DFT results

Nb8RuRh7Ge8 (F-43m, #216) by r2SCAN => cell volume per atom 17.5 A^3/atom
CsNaMg8Sb2Te6 (P-3m1, #164) by HSE06 => calculated band gap Eg 1.74 eV
Sc7GaN7 (P4/mmm) by r2SCAN => density 4.54 g cm⁻³, cohesion energy 6.25 eV atom⁻¹, electronic density of states at the Fermi level N(EF) 0.132 per eV per atom
LaTmP2S2 (Pnma, #62) by HSE06 (remark: 4f levels left out) => calculated minimum direct band gap 1.06 eV, calculated fundamental gap including spin–orbit effects 0.78 eV
LaMoB4 (Cmmm, #65) by r²SCAN+rVV10 => bulk modulus B 194 GPa
Pb16PdZr3Ti12O48 (P4mm, #99) by r²SCANh => calculated band gap Eg 2.00 eV
CaLu2ZrS6 (C2/m, #12) by r²SCAN+rVV10 => density 4.59 g cm⁻³, decomposition energy ΔEd (compound minus competing phases) 13 meV per atom, cohesion energy 5.79 eV atom⁻¹
BaMn3Co8Ge3As2 (P-4m2, #115) by r2SCAN (remark: the magnetic order is undecided) => maximum atomic magnetic moment μ_max 3.47 Bohr magnetons, magnetic polarization J 1.05 T, modulus of the electron spin polarization P(EF) 5 %, lowest energy among non-FM spin configurations, referenced to FM 1 meV per magnetic atom
Si2As2H7 (P-1, #2) by r2SCAN => clamped-ion permittivity ε∞ computed with the r2SCAN functional 3.45
Tl11CuPa4F32 (Pm) by PBE0 => ΔEf -2.95 eV atom⁻¹
SiSe2 (I-42d, #122) by HSE06 => calculated minimum direct band gap 3.51 eV
β-TeO2 (Pbca) by r²SCAN+rVV10 => area-weighted mean surface energy from the Wulff construction 0.42 J m-2, surface area fraction of the dominant form on the equilibrium crystal shape 44 %, flatness of the equilibrium crystal shape 1.96, degree of elongation of the equilibrium particle shape 1.64, ECS sphericity 0.81, formation energy at a particle size of 5 nm -1.055 eV atom⁻¹
BaSc10In8Hf2Se24 (R-3m, #166), ISPIN = 1 by r²SCAN+rVV10 => ΔEf -1.50 eV atom⁻¹
LaRuGe3 (Pm-3n, #223) by r2SCAN => magnetic moment 0.00 μB per atom
(103)-oriented kesterite Ag2ZnSiSe4 surface by r²SCAN+rVV10 => surface energy γ 0.56 J m-2
Co2NiPt (P4/mmm, #123) by r2SCAN => maximum atomic magnetic moment μ_max 2.08 Bohr magnetons, magnetic polarization J 1.21 T, modulus of the electron spin polarization P(EF) 58 %, lowest energy among non-FM spin configurations, referenced to FM 27 meV per magnetic atom